Calculated properties

Q: What does RPBE on rescaled r2SCAN geometries give for (111) cleavage through a layer of substitutional Fe on Cu sites in Cu (copper) (Fm-3m, no. 225) (4.52 Fe atoms/nm² (1 per 4 primitive surface cells), charge-neutral supercell, cleaved between atomic layers 2.06 Å apart) (remark: not checked against measurements)?
A: The relaxed cleavage energy (sum over both faces) is 2.34 J/m2.

Q: What does RPBE on rescaled r2SCAN geometries give for cleavage along a (111) plane decorated with H interstitials in Al (aluminium) (Fm-3m, no. 225) (4.84 H atoms/nm² (1 per 3 primitive surface cells), charge-neutral supercell, cleaved between atomic layers 2.30 Å apart) (remark: not checked against measurements)?
A: The relaxed cleavage energy (sum over both faces) is 1.117 J/m2.